HSE06 hybrid DFT gives a B monovacancy (V_B) in zinc-blende BN (total magnetic moment 2 μB for q = -1 and 1 μB for q = -2) (remark: such energies were too low in their lab check) a vertical emission energy for radiative electron capture at charge state -1 of 2.42 eV, a vertical photoionization energy for electron emission from charge state -2 of 3.39 eV, a vertical photoluminescence energy for hole capture at charge -2 of 2.40 eV and a vertical photoionization energy for hole emission from charge state -1 of 3.37 eV.
r2SCAN+rVV10//rev-vdW-DF2 gives AlH(CH3)2* → Al(CH3)2* + H* on Al-precovered Al/Ir-terminated IrAl(110) (3.9 Al/nm²) (slab cell with a surface area of 1.02 nm²) (remark: the same calculation in rev-vdW-DF2 missed its lab check on clean surfaces' barriers; no saddle was found on the path) an E_max(proposed path) − E(separately adsorbed products) of 1.38 eV and an apparent barrier along the proposed path, referenced to the gas-phase reactant of -1.68 eV.